Q: What does RPBE//rev-vdW-DF2 give for the reaction Ru(PhEt)(chd)* → Ru(cyclo[CH2CHCHCHCHCH])(PhEt)* + H* on Ru(10-15) precovered with 5.9 NH per nm² (1.69 nm² cell, PhEt: ethylbenzene, chd: 1,3-cyclohexadiene) (remark: the barrier may be far too high, as the path may not begin at the reactant's lowest pose; the layer rearranges into a higher form than its reference, and a lower one may exist; the search may have missed a lower arrangement of the layer; the barrier may be too low, as DFT didn't follow the whole path)?
A: The transition-state energy referenced to the vapour-phase reactant is 1.50 eV.

Task: estimate the r2SCAN+rVV10//rev-vdW-DF2 result for CH3OH* decomposition to CH3O* + H* over Rh(111) in the presence of coadsorbed ethylcyclopentadienyl (EtCp) at 1.9 nm⁻² (1.57 nm² surface supercell) (remark: the same calculation in rev-vdW-DF2 missed its lab check on clean surfaces' barriers; any barrier to entering the layer is left out; the slab's lower magnetic state isn't used).
Answer: transition-state energy referenced to the vapour-phase reactant 0.03 eV